Simulation summary

optB88-vdW predicts that the (010) LiC<sub>2</sub>HO<sub>2</sub> surface [P-1, triclinic] (14.1 Å film) has a surface energy of 0.5 J/m2.